Simulation summary

Task: estimate the PBEsol result for a N–Sn defect pair (N_Ge–Sn_Ge) in Ge (experimental lattice parameters, charge state -1, Cs symmetry) (remark: the structure may be metastable in r2SCAN).
Answer: average N–Ge bond length (2 bonds of the defect N, 64-site supercell, single k-point) 1.915 Å